r²SCAN predicts that an In atom (bonded to 6 O; 2.36 Å from the defect) at an O vacancy (charge +2; the missing O was bonded to 3 In and 1 Ga; nearest metals In at 2.4 Å, In at 2.4 Å, Ga at 2.5 Å, In at 2.6 Å and Ga at 3.1 Å) in amorphous In-Ga mixed oxide with a molar In-to-Ga ratio of 1:1 (remark: such values missed their lab check, which had only other elements; a learned potential made the glass; includes a lasting rearrangement of the glass; the sign means little, as η is near 1) has a ¹¹⁵In nuclear quadrupole coupling constant (C_Q) of 329 MHz and a quadrupolar asymmetry of 0.99.

LAK on r²SCAN geometries gives an In atom (bonded to 4 O; 3.89 Å from the defect) at interstitial H (charge -1; as a hydroxyl; nearest metals Zn at 2.4 Å, In at 2.6 Å, Ga at 2.6 Å, In at 2.7 Å and In at 2.9 Å) in In-Ga-Zn oxide (amorphous, 3:1:1 metal atomic ratio) (remark: such values missed their lab check, which had only other elements; a learned potential made the glass; metals trap two of the electrons, and in HSE06 such forms are almost never as stable as charge +1; includes a lasting rearrangement of the glass) a ¹¹⁵In nuclear quadrupole coupling constant (C_Q) of 216 MHz.

HSE06 on r²SCAN geometries gives an In atom (bonded to 4 O and 1 H; to 5 O without the defect; 1.83 Å from the defect) at an O vacancy with one H 2.9 Å away (charge -1; as H on metal; the missing O was bonded to 3 In and 1 Zn; the metals nearest to the vacant site are In at 1.9 Å, In at 2.1 Å, Zn at 2.2 Å, In at 2.2 Å and In at 3.6 Å) in In-Ga-Zn oxide (amorphous, 4:1:1 metal atomic ratio) (remark: such values missed their lab check, which had only other elements; a learned potential made the glass; it may ionize in a larger cell; metals trap two of the electrons, and in HSE06 such forms are almost never as stable as charge +1) a ¹¹⁵In nuclear quadrupole coupling constant (C_Q) of -334 MHz.

LAK on r²SCAN geometries gives an In atom (bonded to 5 O; 3.34 Å from the defect) at an O vacancy holding one H (charge +1; as H on metal; the missing O was bonded to 3 In; nearest metals In at 1.7 Å, In at 2.0 Å, In at 3.3 Å, Zn at 3.5 Å and In at 3.6 Å) in amorphous In-Zn mixed oxide with a molar In-to-Zn ratio of 2:1 (remark: such values missed their lab check, which had only other elements; a learned potential made the glass; includes a lasting rearrangement of the glass) a ¹¹⁵In nuclear quadrupole coupling constant (C_Q) of -213 MHz.

LAK on r²SCAN geometries predicts that an In atom (bonded to 6 O at 2.09 to 2.30 Å) in In-Ga-Zn oxide (amorphous, 2:3:1 metal atomic ratio) (quenched structure 8, no defects) (remark: such values missed their lab check, which had only other elements; a learned potential made the glass) has a ¹¹⁵In nuclear quadrupole coupling constant (C_Q) of -274 MHz.

LAK on r²SCAN geometries predicts that an In atom (bonded to 5 O; to 6 O without the defect; 2.68 Å from the defect) at an O vacancy (charge 0; the missing O was bonded to 3 In and 1 Ga; nearest metals Ga at 1.6 Å, In at 2.0 Å, In at 2.3 Å, In at 2.7 Å and Ga at 3.4 Å) in amorphous In-Ga mixed oxide with a molar In-to-Ga ratio of 3:1 (remark: such values missed their lab check, which had only other elements; a learned potential made the glass; it may ionize in a larger cell) has a ¹¹⁵In nuclear quadrupole coupling constant (C_Q) of -193 MHz.

HSE06 on r²SCAN geometries predicts that an In atom (bonded to 5 O; 3.77 Å from the defect) at interstitial H (charge -1; as H on metal; nearest metals Ga at 1.6 Å, Ga at 1.6 Å, Ga at 2.5 Å, Ga at 3.1 Å and Ga at 3.3 Å) in In-Ga-Zn oxide (amorphous, 1:4:1 metal atomic ratio) (remark: such values missed their lab check, which had only other elements; a learned potential made the glass; usually not the lowest form at this charge; includes a lasting rearrangement of the glass) has a ¹¹⁵In nuclear quadrupole coupling constant (C_Q) of -140 MHz.

r²SCAN predicts that an In atom (bonded to 5 O; 3.62 Å from the defect) at an O vacancy holding one H (charge +1; as H on metal; the missing O was bonded to 1 In, 1 Ga and 1 Zn; nearest metals Ga at 1.7 Å, Zn at 1.8 Å, In at 2.3 Å, Zn at 3.4 Å and In at 3.5 Å) in In-Ga-Zn oxide (amorphous, 5:1:3 metal atomic ratio) (remark: such values missed their lab check, which had only other elements; a learned potential made the glass; the sign means little, as η is near 1) has a ¹¹⁵In nuclear quadrupole coupling constant (C_Q) of -326 MHz and a quadrupolar asymmetry of 0.93.

r²SCAN with semicore states gives an In atom (bonded to 6 O at 2.10 to 2.46 Å) in amorphous In-Zn mixed oxide with a molar In-to-Zn ratio of 1:2 (quenched structure 5, no defects) (remark: such values missed their lab check, which had only other elements; a learned potential made the glass) a ¹¹⁵In nuclear quadrupole coupling constant (C_Q) of 153 MHz.

LAK on r²SCAN geometries predicts that an In atom (bonded to 6 O; 2.73 Å from the defect) at interstitial H (charge -1; as a hydroxyl; nearest metals In at 2.5 Å, Ga at 2.6 Å, In at 2.6 Å, In at 2.7 Å and In at 3.3 Å) in amorphous In-Ga mixed oxide with a molar In-to-Ga ratio of 2:1 (remark: such values missed their lab check, which had only other elements; a learned potential made the glass; metals trap two of the electrons, and in HSE06 such forms are almost never as stable as charge +1) has a ¹¹⁵In nuclear quadrupole coupling constant (C_Q) of -280 MHz.

r²SCAN gives an In atom (bonded to 5 O; 3.79 Å from the defect) at interstitial H (charge -1; as H on metal; nearest metals Zn at 1.6 Å, In at 2.0 Å, Zn at 2.4 Å, Zn at 2.7 Å and Zn at 3.1 Å) in amorphous In-Zn mixed oxide with a molar In-to-Zn ratio of 1:1 (remark: such values missed their lab check, which had only other elements; a learned potential made the glass; usually not the lowest form at this charge; includes a lasting rearrangement of the glass) a ¹¹⁵In nuclear quadrupole coupling constant (C_Q) of 177 MHz and a quadrupolar asymmetry of 0.43.

r²SCAN predicts that an In atom (bonded to 6 O; 2.53 Å from the defect) at an O vacancy (charge +2; the missing O was bonded to 2 In and 1 Ga; nearest metals Ga at 1.3 Å, In at 2.4 Å, In at 2.5 Å, Zn at 2.9 Å and In at 3.3 Å) in In-Ga-Zn oxide (amorphous, 10:1:1 metal atomic ratio) (remark: such values missed their lab check, which had only other elements; a learned potential made the glass; includes a lasting rearrangement of the glass) has a ¹¹⁵In nuclear quadrupole coupling constant (C_Q) of 76 MHz and a quadrupolar asymmetry of 0.84.

HSE06 on r²SCAN geometries gives an In atom (bonded to 6 O; 3.85 Å from the defect) at an O vacancy with one H 3.6 Å away (charge -1; as H on metal; the missing O was bonded to 3 In and 1 Ga; the metals nearest to the vacant site are Zn at 1.5 Å, Ga at 1.6 Å, In at 2.5 Å, Zn at 2.8 Å and Zn at 3.5 Å) in In-Ga-Zn oxide (amorphous, 3:1:2 metal atomic ratio) (remark: such values missed their lab check, which had only other elements; a learned potential made the glass; it may ionize in a larger cell; metals trap two of the electrons, and in HSE06 such forms are almost never as stable as charge +1) a ¹¹⁵In nuclear quadrupole coupling constant (C_Q) of -261 MHz.

LAK on r²SCAN geometries predicts that an In atom (bonded to 5 O; to 6 O without the defect; 3.75 Å from the defect) at an O vacancy holding two H (charge +2; as one H on metal and a hydroxyl; the missing O was bonded to 2 In and 1 Zn; nearest metals Zn at 1.9 Å, In at 2.3 Å, In at 2.5 Å, Zn at 2.7 Å and In at 3.4 Å) in amorphous In-Zn mixed oxide with a molar In-to-Zn ratio of 5:1 (remark: such values missed their lab check, which had only other elements; a learned potential made the glass) has a ¹¹⁵In nuclear quadrupole coupling constant (C_Q) of 187 MHz.

r²SCAN predicts that an In atom (bonded to 5 O; 3.44 Å from the defect) at interstitial H (charge +1; as a hydroxyl; nearest metals Zn at 2.4 Å, Ga at 2.6 Å, Zn at 2.6 Å, Zn at 2.7 Å and In at 2.8 Å) in amorphous In-Ga-Zn oxide (In:Ga:Zn = 5:1:6) (remark: such values missed their lab check, which had only other elements; a learned potential made the glass) has a ¹¹⁵In nuclear quadrupole coupling constant (C_Q) of 135 MHz and a quadrupolar asymmetry of 0.51.

r²SCAN predicts that an In atom (bonded to 6 O; 2.73 Å from the defect) (the higher in coupling of 2 such) at interstitial H (charge -1; as a hydroxyl; nearest metals In at 2.6 Å, In at 2.7 Å, In at 2.7 Å, In at 2.7 Å and In at 2.9 Å) in amorphous In2O3 (remark: such values missed their lab check, which had only other elements; a learned potential made the glass; it may ionize in a larger cell; metals trap two of the electrons, and in HSE06 such forms are almost never as stable as charge +1) has a ¹¹⁵In nuclear quadrupole coupling constant (C_Q) of 197 MHz and a quadrupolar asymmetry of 0.73.

HSE06 on r²SCAN geometries predicts that an In atom (bonded to 6 O; 3.33 Å from the defect) at interstitial H (charge -1; as H on metal; nearest metals In at 1.8 Å, Ga at 1.9 Å, Zn at 2.5 Å, Zn at 3.2 Å and In at 3.3 Å) in In-Ga-Zn oxide (amorphous, 2:1:3 metal atomic ratio) (remark: such values missed their lab check, which had only other elements; a learned potential made the glass; usually not the lowest form at this charge; includes a lasting rearrangement of the glass) has a ¹¹⁵In nuclear quadrupole coupling constant (C_Q) of -202 MHz.